DFT results

At the r²SCAN level, interstitial H near the monoclinic HfO$_2$(001)/amorphous SiO$_2$ interface (1.5 Å into the amorphous SiO2 from interface 1, bonded to 1 O at charge +1, bonded to 1 Hf + 1 Si at charge -1, Fermi level at the VBM of monoclinic HfO2, against H2 molecules) (remark: one site in one model; not checked against measurements) shows a formation energy, charge state +1 of -2.65 eV and a formation energy, charge state -1 of 3.74 eV.
According to RPBE//rev-vdW-DF2, surface-bound Mo(HI)NI$_3$ on (001)-oriented, Mo/N-terminated beta-phase Mo$_2$N (remark: the same calculation in rev-vdW-DF2 missed its lab check; a bond is so stretched that an adsorbate may be little more than its pieces; close to its periodic image, so may depend on the cell's size; some starts fell apart, so it may be short-lived) has a formation energy w.r.t. Mo(s) + HI(g) + NH$_3$(g) + H$_2$(g) of -3.01 eV.
At the HISS level, one N atom replacing one O atom in amorphous In-Ga oxide (In:Ga atomic ratio 2:1) (O site, original bond lengths 1.90 Å (Ga) and 2.14, 2.20, 2.43 Å (In), Fermi energy at the CBM, relative to ½N$_2$ and ½O$_2$) (remark: a learned potential made the glass; not checked against measurements, and a related check on crystals missed; one site in one model) shows a formation energy of the defect in the +1 charge state of 6.15 eV and a formation energy of the defect in the -1 charge state of 4.04 eV.
According to RPBE//rev-vdW-DF2, CH$_2$C(CH)N on a NiSi(010) surface terminated by both Ni and Si atoms (indexed with b < a < c) (remark: the same calculation in rev-vdW-DF2 missed its lab check) has a ΔE$_{form}$ with CH$_4$, NH$_3$ and H$_2$ gases as the energy reference of 4.61 eV.
According to rev-vdW-DF2, CH$_3$CH$_2$CH$_2$CH on the mixed cobalt/silicon-terminated CoSi (100) surface (remark: this method missed its lab check) has a formation energy w.r.t. CH$_4$(g) + H$_2$(g) of 2.35 eV.
At the optB88-vdW//rev-vdW-DF2 level, CH$_3$C(N)NC/Ir(111) (remark: the same calculation in rev-vdW-DF2 missed its lab check) shows a ΔE$_{form}$ with CH$_4$, NH$_3$ and H$_2$ gases as the energy reference of 3.96 eV.
According to RPBE//rev-vdW-DF2, CH$_3$NC/Mo(110) (remark: the same calculation in rev-vdW-DF2 missed its lab check) has a ΔE$_{form}$ with CH$_4$, NH$_3$ and H$_2$ gases as the energy reference of 2.22 eV.
At the rev-vdW-DF2 level, cyclo-C(CCH)CCHCHCH_ads at the Al/Ni-terminated NiAl(110) surface (remark: this method missed its lab check) shows a formation energy w.r.t. CH$_4$(g) + H$_2$(g) of 9.06 eV.
At the r²SCAN level, N occupying the oxygen site in amorphous 5:1:3 In-Ga-Zn oxide (Fermi level at the conduction band edge, reference states ½N$_2$ and ½O$_2$, oxygen site with original nearest neighbors Zn (1.99 Å) and In (2.05, 2.09 Å)) (remark: a learned potential made the glass; not checked against measurements, and a related check on crystals missed; one site in one model; in a larger cell the conduction band may take its electrons) shows a formation energy of the defect in the -1 charge state of 4.78 eV.
According to r²SCAN, interstitial O near the interface of Si4O5N2 on Si(001) (5.0 Å into the amorphous Si4O5N2 from interface 2, bonded to 1 N + 1 Si at charge 0, bonded to 2 Si at charge -2, Fermi level at the VBM of Si, against O2 molecules) (remark: one site in one model; its depth differs with its charge; not checked against measurements) has a formation energy, charge state -2 of 0.28 eV.
According to r2SCAN+rVV10//rev-vdW-DF2, CNH adsorbed on Si-terminated ZrSi2(021) (axes c < a < b) (remark: the same calculation in rev-vdW-DF2 missed its lab check) has a ΔE$_{form}$ with CH$_4$, NH$_3$ and H$_2$ gases as the energy reference of 2.04 eV.
According to r2SCAN+rVV10//rev-vdW-DF2, CH2CCHCCH2 adsorbed on Sc/Si-terminated ScSi(010) (axes c < a < b) (remark: the same calculation in rev-vdW-DF2 missed its lab check) has a formation energy w.r.t. CH$_4$(g) + H$_2$(g) of 5.96 eV.
According to rev-vdW-DF2, C2 adsorbed on N-terminated ε-TaN(10-11) (remark: this method missed its lab check) has a formation energy w.r.t. CH$_4$(g) + H$_2$(g) of 2.41 eV.
At the r²SCAN level, Zn_Hf near the a-HfO$_2$/a-InGaZn$_4$O$_7$ interface (4.7 Å into the amorphous HfO2 from interface 1, at a site bonded to 7 O, Fermi level at the VBM of amorphous InGaZn4O7, against hcp Zn and hcp Hf) (remark: one site in one model; its depth differs with its charge; not checked against measurements) shows a formation energy, charge state -2 of 10.22 eV.
At the DD-PBE0 level, N_O in low-density a-InGaZnO$_4$ (4.75 g/cm³) (Fermi level at the conduction band edge, reference states ½N$_2$ and ½O$_2$, oxygen site with original nearest neighbors Ga (1.84 Å) and In (2.04, 2.11 Å)) (remark: a learned potential made the glass; not checked against measurements, and a related check on crystals missed; a single hole may be bound too weakly; one site in one model) shows a formation energy of the defect in the 0 charge state of 4.76 eV.
According to optB88-vdW//rev-vdW-DF2, cyclo[CH2CH2CH2CHCHCH] adsorbed on Co(0001) (remark: the same calculation in rev-vdW-DF2 missed its lab check) has a formation energy w.r.t. CH$_4$(g) + H$_2$(g) of 4.44 eV.